DFT results

When ordered Zn0.5Hg0.5Te [P3m1, #156] (on the lattice of CdHgTe2) is calculated with DFT (LDA), the Hill shear modulus is 17.67 GPa, the E_Hill is 44.13 GPa, the single-crystal elastic constant C11 is 52.32 GPa, the single-crystal elastic constant C12 is 19.36 GPa, the single-crystal elastic constant C13 is 13.39 GPa and the single-crystal elastic constant C33 is 67.23 GPa.
We ran PET-MAD-S 1.6 (machine-learned potential) on LaLuF6 [P2/m] and found that its Hill shear modulus is 27.86 GPa, its E_Hill is 74.27 GPa, its ν_H is 0.333, its polycrystalline longitudinal sound velocity is 4.436 km s⁻¹, its polycrystalline shear wave velocity is 2.220 km s⁻¹ and its Debye characteristic temperature from elastic data is 296.0 K.
We ran SevenNet-0 (machine-learned potential) on Sn3Ge8Si3 [Cm, #8] and found that its Hill shear modulus is 14.47 GPa and its E_Hill is 39.55 GPa.
We ran PET-OMat-S (machine-learned potential) on Ba2CoZnS4 [P4/mmm, #123] and found that its Hill shear modulus is 9.30 GPa, its E_Hill is 25.59 GPa, its single-crystal elastic constant C11 is 58.23 GPa, its single-crystal elastic constant C12 is 30.38 GPa, its single-crystal elastic constant C13 is 21.24 GPa and its single-crystal elastic constant C33 is 50.52 GPa.
We ran DFT-PBEsol on K2O [Fm-3m] and found that its Hill shear modulus is 14.17 GPa, its E_Hill is 36.92 GPa, its single-crystal elastic constant C11 is 67.43 GPa, its single-crystal elastic constant C12 is 13.01 GPa and its single-crystal elastic constant C44 is 8.86 GPa.
We ran MACE-MPA-0 (machine-learned potential) on TaPt3 [Pm-3m, #221] and found that its Hill shear modulus is 67.97 GPa, its E_Hill is 186.5 GPa, its single-crystal elastic constant C11 is 328.8 GPa, its single-crystal elastic constant C12 is 200.1 GPa, its single-crystal elastic constant C44 is 70.50 GPa and its ν_H is 0.372.
We ran DFT (LDA) on trigonal Te [P3121, #152] (remark: doubtful) and found that its Hill shear modulus is 27.47 GPa, its E_Hill is 68.41 GPa, its single-crystal elastic constant C11 is 68.76 GPa, its single-crystal elastic constant C12 is 16.53 GPa, its single-crystal elastic constant C13 is 39.86 GPa and its single-crystal elastic constant C33 is 92.44 GPa. As measured, Te (P3121) has a shear modulus of 15.4 GPa, a Young's modulus of 41.4 GPa, a C11 of 32.8 GPa (trigonal, adiabatic), a C12 of 9 GPa (single crystal, 293 K, ultrasonic), a C13 of 24.5 GPa (single crystal) and a C33 of 72.2 GPa (single crystal, 295 K, sound velocity).
We ran BLYP on MgSnN2 [R3m, #160] and found that its Hill shear modulus is 51.75 GPa, its E_Hill is 131.5 GPa, its single-crystal elastic constant C11 is 189.7 GPa, its single-crystal elastic constant C12 is 65.11 GPa, its single-crystal elastic constant C13 is 38.25 GPa and its single-crystal elastic constant C33 is 197.9 GPa.
When B1 InN is calculated with GFN1-xTB (tight binding), the Hill shear modulus is 71.91 GPa, the E_Hill is 180.7 GPa, the ΔE relative to the WZ phase is 126.2 meV/atom, the ν_H is 0.257, the polycrystalline longitudinal sound velocity is 5.428 km s⁻¹ and the polycrystalline shear wave velocity is 3.106 km s⁻¹.
We ran PET-OMat-S (machine-learned potential) on TlAlPAs [R3m, #160] and found that its Hill shear modulus is 29.24 GPa, its E_Hill is 74.69 GPa, its single-crystal elastic constant C11 is 98.14 GPa, its single-crystal elastic constant C12 is 35.04 GPa, its single-crystal elastic constant C13 is 30.93 GPa and its single-crystal elastic constant C33 is 113.7 GPa.
When ordered Hg0.5Zn0.5S0.75Se0.25 [P3m1, #156] is calculated with SevenNet-0 (machine-learned potential), the Hill shear modulus is 15.00 GPa, the E_Hill is 41.12 GPa, the single-crystal elastic constant C11 is 73.22 GPa, the single-crystal elastic constant C12 is 43.60 GPa, the single-crystal elastic constant C13 is 37.23 GPa and the single-crystal elastic constant C33 is 96.06 GPa.
We ran MACE-MPA-0 (machine-learned potential) on Y2MnCrO6 [P-6m2, #187] and found that its Hill shear modulus is 61.97 GPa, its E_Hill is 164.2 GPa, its single-crystal elastic constant C11 is 225.1 GPa, its single-crystal elastic constant C12 is 115.7 GPa, its single-crystal elastic constant C13 is 126.0 GPa and its single-crystal elastic constant C33 is 217.4 GPa.
We ran DFT-PBE on BiSb [Fm-3m, #225] and found that its Hill shear modulus is 26.72 GPa, its E_Hill is 68.32 GPa and its total-energy difference E − E_P21/m is 31.23 meV/atom.
When Zn3SeTe2 [P3m1, #156] is calculated with Stillinger-Weber (force field), the Hill shear modulus is 28.27 GPa, the E_Hill is 74.67 GPa, the single-crystal elastic constant C11 is 114.5 GPa, the single-crystal elastic constant C12 is 54.18 GPa, the single-crystal elastic constant C13 is 45.32 GPa and the single-crystal elastic constant C33 is 107.4 GPa.
When ScTiAl2O6 [P-3m1, #164] is calculated with PET-OMat-S (machine-learned potential), the Hill shear modulus is 100.2 GPa, the E_Hill is 256.7 GPa, the single-crystal elastic constant C11 is 318.3 GPa, the single-crystal elastic constant C12 is 145.4 GPa, the single-crystal elastic constant C13 is 131.8 GPa and the single-crystal elastic constant C33 is 302.0 GPa.
We ran PET-OMAD-S (machine-learned potential) on HfNbCN [P3m1, #156] and found that its Hill shear modulus is 118.6 GPa, its E_Hill is 307.6 GPa, its single-crystal elastic constant C11 is 432.5 GPa, its single-crystal elastic constant C12 is 147.8 GPa, its single-crystal elastic constant C13 is 125.8 GPa and its single-crystal elastic constant C33 is 624.1 GPa.